Simulation summary

crystal & functional & remark & formation energy per atom [eV atom⁻¹] \\
\hline
CeMg2Si2-type BaPd$_2$As$_2$ & revPBE & doubtful: it includes the strain energy of another functional's geometry & -0.7 \\